Crystal; Space group; Method; Result
Nb6PdAu; Pm-3; r²SCAN+rVV10; "α_sol (flat surface) 31 %; Q_LSP (−ε′/ε″) at 633 nm 0.19; reflectivity R(λ = 633 nm) 65 %; light transmittance τ_v of a layer of thickness 10 nm under daylight illumination 12 %; reflectance difference between polarizations at 633 nm 0 points; imaginary part of the interband dielectric function averaged over 800–2500 nm 74.6"
CaPtSi (calcium platinum silicide); P21/c; r2SCAN; "α_sol (flat surface) 47 %; Q_LSP (−ε′/ε″) at 532 nm 0.00; reflectivity R(λ = 532 nm) 49 %; light transmittance τ_v of a layer of thickness 10 nm under daylight illumination 28 %; reflectance difference between polarizations at 532 nm 4 points"
NiB; Cmcm; r2SCAN; "α_sol (flat surface) 45 %; Q_LSP (−ε′/ε″) at 633 nm 0.00; reflectivity R(λ = 633 nm) 50 %; light transmittance τ_v of a layer of thickness 10 nm under daylight illumination 23 %"
TaWTe4; Pmn21; r2SCAN; "α_sol (flat surface) 59 %; Q_LSP (−ε′/ε″) at 633 nm 0.00; reflectivity R(λ = 633 nm) 38 %; light transmittance τ_v of a layer of thickness 10 nm under daylight illumination 41 %"